{"formula": "S3SeSnTi", "sg": "Pm", "case": "isolated sheet, 2L", "xc": "rev-vdW-DF2", "remark": "doubtful", "electron affinity [eV]": 6.00}